formula	case	theory	shortest nonbonded distance from adsorbate H to surface Ru [Å]	largest change in C-H bond length on adsorption [Å]
CH$_4$ adsorbed on Ru(0001) bearing a monolayer H overlayer in fcc hollows	molecular adsorption, coverage 0.99 nm⁻²	r2SCAN+rVV10	3.55	0.002